First-principles data

Ni4MoV (Pmmn, #59), SL with (m, n) = (2, 2) by DFT-PBEsol => formation enthalpy -0.20 eV per atom
Mn2FeIr2CoGa2 (P-4m2) by DFT-r2SCAN (remark: doubtful: the cell's symmetry or starting geometry may have kept it from a lower structure) => formation enthalpy -0.33 eV per atom
UAsSe (P4/nmm, #129) by DFT-PBEsol => formation enthalpy -0.91 eV per atom
Ir2TaScSb2 (Pmn21, #31) by DFT-r2SCAN => formation enthalpy -0.91 eV per atom
Hf4GaGe (P4/nbm), 1 + 1 superlattice by rMS-RPBEl (remark: doubtful: it includes the strain energy of another functional's geometry) => formation enthalpy -0.58 eV per atom
CuGeAsS (R3m) by DFT-r2SCAN => formation enthalpy -0.28 eV per atom
PdNb5 (P4/mmm, #123) by SCAN (remark: doubtful: it includes the strain energy of another functional's geometry) => formation enthalpy -0.09 eV per atom
RuTaSi (P-6m2, #187) by DFT-HSE06 (remark: doubtful: it includes the strain energy of another functional's geometry) => formation enthalpy -0.67 eV per atom